1. tetragonal CaMgP (I4/mmm), (100) facet, film thickness 8.2 Å: HSE06 electron affinity 2.96 eV
2. Ni₃GeSi₂, film with its surfaces parallel to the (001) planes, approximately 8 Å in thickness, {101}-oriented in the parent tetragonal frame, cobalt in place of the outermost nickel: HSE06 (remark: doubtful) work function 4.23 eV
3. orthorhombic Y₂Pt₃Pd₃ (Pmmm): r²SCAN density of states within about 0.4 eV of the Fermi level 0.619 states/eV per atom
4. rhombohedral BaMgCu₂ (R3̄m), (112̄0) facet, film thickness 9.0 Å: SevenNet-l3i5 (machine-learned potential) surface energy 0.50 J/m²
5. tetragonal Bi₂O₂Se (I4/mmm), Zn_{Bi}, 1 in every 10 substituted: HSE06 (remark: doubtful: a hybrid seldom loses a moment, so this one has probably kept a false state from its start) calculated widest gap near the Fermi level 1.371 eV, calculated gap between filled and empty levels 0.000 eV, net spin moment of the cell 0.000 μB, largest spin moment on one atom 0.000 μB
6. Pd5Ni2 (I4/mmm), Li substituting for Ni, 1 in 10: r²SCAN density of states within about 0.4 eV of the Fermi level 1.192 states/eV per atom, spin polarisation near the Fermi level -42.59 %, net spin moment of the cell 14.84 μB, largest spin moment on one atom 0.874 μB
7. tetragonal La₃YSc₄Pt₈ (I4/mmm): PET-MAD-S 1.6 (machine-learned potential) bulk modulus 101 GPa
8. tetragonal Nb₃Mo₉Al₄ (P4̄m2): vdW-DF2 density of states within about 0.4 eV of the Fermi level 0.590 states/eV per atom
9. hexagonal BaMg₆Zn₄ (P6̄m2), Mgᵢ (q = 0), 33-site supercell, all Δμ = 0 relative to the elemental phases: r²SCAN+SOC (remark: doubtful: it includes the strain energy of another functional's geometry) formation energy 1.63 eV
10. Zr₄GaSi, film with its surfaces parallel to the (101) planes, thickness t ≈ 8 Å (ordered-cell indices): HSE06 work function 3.45 eV
11. orthorhombic ZrCoZn₄ (Pmma): HSE06 formation energy -0.10 eV per atom
12. MgZnO2 (Pmc21), neutral O vacancy (site 1 of 2), 32-atom cell: HSE06@PBE calculated widest gap near the Fermi level 3.210 eV, calculated gap between filled and empty levels 3.210 eV; vs experimental value: Mg0.5Zn0.5O (alloy): band gap 4.5 eV (film, metastable solid solution)
13. SnGeTe2S2 (C2): r²SCAN electron effective mass 0.39 electron masses
14. orthorhombic PtPdAg₁₄ (Amm2), v_{Ag} (q = 0) (site 4 of 7), 32-site supercell, all Δμ = 0 relative to the elemental phases: HSE06 (remark: doubtful: it includes the strain energy of another functional's geometry) formation energy 0.66 eV
15. monoclinic LiRuO₃ (C2/m): MACE-MPA-0 (machine-learned potential) bulk modulus 69 GPa
16. hexagonal Sr₂Pt₃Zn₆ (P6̄2m), (101̄0) facet, film thickness 13.3 Å: HSE06 work function 3.18 eV
17. MgAgCl3 (P21/m): PBEsol shear modulus (Hill average) 8.96 GPa, Young's modulus (Hill average) 22.34 GPa, Poisson's ratio (Hill average) 0.247, longitudinal speed of sound in a polycrystal 2.797 km/s, transverse speed of sound in a polycrystal 1.622 km/s
18. trigonal Zr₃S₂Se₄ (P3m1), N_{Se} (site 4 of 4), 1 in every 16 substituted: r²SCAN+rVV10 substitution energy 1.46 eV
19. Nb4Ag3 (P6/mmm): r²SCAN+rVV10 formation energy 0.31 eV per atom
20. rhombohedral Sc₂In₂S (R3̄m): LDA (remark: doubtful: it includes the strain energy of another functional's geometry) formation energy -1.06 eV per atom
21. tetragonal Ni₂AgAl₃ (P4/mmm), Ni_{Ag} (q = 0), 24-site supercell, all Δμ = 0 relative to the elemental phases: LDA (remark: doubtful: it includes the strain energy of another functional's geometry) formation energy -0.30 eV
22. rhombohedral Lu₂O₃ (R3̄c), S_{O}, 1 in every 18 substituted: r²SCAN substitution energy 3.43 eV
23. NbSe₂I₂, nanosheet: r²SCAN electron affinity 4.10 eV
24. trigonal ZrSn₄S₂Se₈ (P3m1), v_{Se} (q = 0) (site 1 of 8), 45-site supercell, all Δμ = 0 relative to the elemental phases: r²SCAN (remark: doubtful: it includes the strain energy of another functional's geometry) formation energy 1.36 eV